Simulation summary

Compound	Symmetry	Case	Theory	Volume [Å³/atom]
SnPb₃C₂Ge₂	Pmm2	biaxially strained by -0.8% in the (001) plane	r2SCAN+SOC	23.9